formula	symmetry	system	theory	⟨ε_⊥⟩ [%]
ScIrSi3	I4mm	+4.5% uniaxial deformation along [110]	GGA-PBEsol	-1.491
PbSn4S5	I4/mmm	-1% uniaxial strain along [110]	GGA-PBEsol	0.087
h-boron nitride	P6_3/mmc	-1% uniaxial deformation along [1-100]	rev-vdW-DF2	0.085
SrCaO2	R-3m	-1.2% uniaxial deformation along [0001]	GGA-PBE	0.282
ZnIn2S4	P63mc	-3% uniaxial strain along [1-100]	PBE+D3(BJ)	0.936
α-gallium mononitride	-	+1% uniaxial deformation along [11-20]	GGA-PBE	-0.232
stannite-type Cu2ZnGeTe4	-	+3% uniaxial deformation along [001]	GGA-PBEsol	-1.096
ZrGe2N4	R3m	-1.5% uniaxial strain along [0001]	GGA-PBEsol	0.431